First-principles data

At the r²SCAN level, CsRu₈Si₆As₂ (space group P4/mmm, tetragonal) shows a compression modulus of 103 GPa.

According to r2SCAN+rVV10, Na2CaCu2Ge2Se6 (space group C2) has a D_calc of 4.41 g/cm^3, an E_hull (compound itself excluded from the hull) of 47 meV atom⁻¹ and a cohesion energy of 3.69 eV per atom.

According to HSE06, Rb₄NiPtAs₄ (space group C2/m, monoclinic) has a volume per atom of 30 Å³ per atom.

At the r2SCAN+D4 level, the (001) surface of Ti2Sb3S4 (space group P-1) shows a workfunction of 5.7 eV.